First-principles data

1T-HfS2 [P-3m1], K replacing Hf, under the most favourable growth conditions for the dopant, Δμ_K = -2.61 eV and Δμ_Hf = -5.1 eV relative to the elemental phases by r2SCAN+rVV10 with HSE06 band edges (remark: not converged with the cell's size; not checked against measurements) → formation energy at the VBM for charge state 0 4.10 eV
ordered AlSb0.75As0.25 [P-43m], interstitial Ti atom, ordered alloy, at the chemical-potential limit that minimizes the defect formation energy, μ_Ti = -1.17 eV referenced to the element by r2SCAN+rVV10 with HSE06 band edges (remark: a lower state may be missing; an unsure finite-size correction; not checked against measurements) → formation energy at the VBM for charge state +3 0.93 eV
anosovite-type Ta3N5, Pd replacing Ta, 4c site, 6 N neighbors at an average distance of 2.08 Å, Δμ_Pd = -0.16 eV and Δμ_Ta = -1.68 eV relative to the pure elements by r2SCAN with HSE06 band edges (remark: not checked against measurements) → formation energy at the VBM for charge state +3 2.42 eV, formation energy at the VBM for charge state +2 3.68 eV, formation energy at the VBM for charge state +1 5.33 eV, formation energy at the VBM for charge state -4 12.68 eV
Pb2ZrTiO6 [R3m], Mo on Ti's site, with the pure elements as reservoirs by hybrid DFT (HSE06) (remark: a hybrid suits this metal reservoir poorly; not checked against measurements) → formation energy at the VBM for charge state +2 -0.34 eV
CuAu-ordered GaAlAs2 [P-4m2], Ba on Al's site, an ordered alloy, in the growth that favours it most, with chemical potentials relative to the elements of -2.64 eV for Ba and -1.1 eV for Al by r2SCAN with HSE06 band edges + a polaron self-interaction correction (remark: not converged with the cell's size; not checked against measurements) → formation energy at the VBM for charge state 0 3.51 eV
2H-MoSe2, Ir replacing Mo, under the most favourable growth conditions for the dopant, Δμ_Ir = -0.94 eV and Δμ_Mo = -1.97 eV relative to the elemental phases by r2SCAN+rVV10 with HSE06 band edges (remark: not checked against measurements) → formation energy at the VBM for charge state +1 1.75 eV
zinc-blende GaSb [F-43m], interstitial Pd atom, optimal growth conditions for doping, Pd at -0.97 eV on a chemical-potential scale where the pure element is 0 by r2SCAN+rVV10 with HSE06 band edges (remark: an unsure finite-size correction; a lower state may be missing; the defect may not keep this charge in a larger cell; not checked against measurements) → formation energy at the VBM for charge state +1 1.68 eV
ordered Hf0.5Zr0.5O2 [P-1], interstitial P atom, ordered alloy, at the chemical-potential limit that minimizes the defect formation energy, μ_P = 0 eV referenced to the element by r2SCAN with HSE06 band edges (remark: a lower state may be missing; not checked against measurements) → formation energy at the VBM for charge state +2 -1.64 eV